First-principles data

Rh2Si [Pnma], 0.2 at.% excess Si
functional: PBEsol + transition-state theory with r2SCAN vibrations
remark: the same calculation in r2SCAN missed its lab check on diffusion in compounds; a lower path may exist
Ea(Rh, ∥ c, 300 °C) for net transport, non-tracer: 1.68 eV
base-10 logarithm of the net-transport diffusion coefficient of rhodium along [001], as distinct from its tracer value, in cm²/s at 100 °C: -27.9
base-10 logarithm of the net-transport diffusion coefficient of rhodium along [001], as distinct from its tracer value, in cm²/s at 300 °C: -19.9
base-10 logarithm of the net-transport diffusion coefficient of rhodium along [001], as distinct from its tracer value, in cm²/s at 400 °C: -17.7